DFT results

BaZrO3 (space group I4/mcm) | r2SCAN | elastic constant (C11): 279 GPa | elastic constant (C12): 97.7 GPa | elastic constant (C13): 92.0 GPa | elastic constant (C33): 318 GPa | elastic constant (C44): 89.0 GPa | elastic constant (C66): 116 GPa
RhIr3 (space group Cmmm) | r2SCAN | mean interband ε2 from 800 to 2500 nm: 54
MnTi3S6 (space group R-3) | r2SCAN | states at the Fermi level: 0.44 per eV per atom
Zr3Co2RhGa3 (space group P-62m) | r2SCAN | quadrupole coupling size (Ga): 16.1 MHz | highest NQR line (Ga): 8.11 MHz
Tm6ReO12 (space group R-3) | r2SCAN shifted to the HSE06 gap | refractive index at long wavelengths: 2.07 | electronic permittivity: 4.30 | refractive index at 589 nm: 2.07 | birefringence at long wavelengths: 0.047 | birefringence at 589 nm: 0.003 | onset of direct absorption at 1 per μm: 1.79 eV
K(NH3)2I (space group C2/c) | r2SCAN+rVV10 | hole mass (along b): 1.8 m_e | hole mass (at 14° from the normal to the ab plane): 8.8 m_e | hole mass (at 14° from a): 13 m_e
Rb2Ag2ThS4 (space group C2/m) | HSE06 | calculated least direct gap: 2.36 eV | calculated band gap with spin-orbit coupling: 2.35 eV | calculated least direct gap with spin-orbit coupling: 2.35 eV
LuCu6O8 (space group Fm-3m) | r2SCAN | Curie Weiss temperature: -140 K
La2Pd4Zn3 (space group Cmce) | r2SCAN | mean Bader charge (La): 1.48 e | mean Bader charge (Pd): -0.82 e | mean Bader charge (Zn): 0.10 e
Rb2AlPu3O12 (space group R-3m) | r2SCAN | hole mass (in the ab plane): 28 m_e
KSbO3-type Bi3Ru3O11 | r2SCAN | density: 9.10 g/cm³; vs measured: density = 8.8 g/cm³ (Bi3GaSb2O11 type, directly measured, not X-ray density)
LaPd2Al3 (space group Cmcm) | r2SCAN | mean Bader charge (La): 1.37 e | mean Bader charge (Pd): -2.34 e | mean Bader charge (Al): 1.10 e
Ba2YUS6 (space group P2_1/c) | r2SCAN+rVV10 shifted to the HSE06 gap | refractive index at 589 nm (nearly perpendicular to the bc plane): 2.50 | refractive index at 589 nm (at 3° from c): 2.51 | refractive index at 589 nm (along b): 2.51
Na2PdO2 (space group Immm) | HSE06 | calculated band gap: 3.1 eV
Cs3Re3S4I4 (space group Fm-3m) | r2SCAN+rVV10 shifted to the HSE06 gap | onset of direct absorption at 10 per μm: 3.66 eV | direct absorption at 589 nm: 0.00 per μm | efficiency of an ideal solar cell 0.5 μm thick by direct absorption: 1.7 %
Ba4AsI5 (space group C2/m) | r2SCAN+rVV10 | mean Bader charge (Ba): 1.43 e | mean Bader charge (As): -1.89 e | mean Bader charge (I): -0.77 e